DFT results

compound; symmetry; system; method; remark; calculated band gap [eV]
V4I5Br3; Cm; -; DD-r²SCANH; not the ground state; 4.00
CoGe2Hf; P4/nmm; biaxially strained by +4.5% in the (110) plane; r²SCAN+rVV10; -; 0.00
GaSSeTl; C2/m; uniaxial strain ε = +3% along [100]; SCAN+rVV10; -; 0.61
zircon-type CaCrO4; -; -; B3LYP; -; 3.85